crystal & symmetry & system & method & nearest-neighbour distance d$_{NN}$ of Co (neighbour: O), charge -2 [angstrom] & off-centre displacement of the Co atom at charge -2 [angstrom] \\
\hline
HfZrO4 & P-1 & Co on Hf's site, an ordered alloy & DFT-HSE06 & 2.05 & 0.09 \\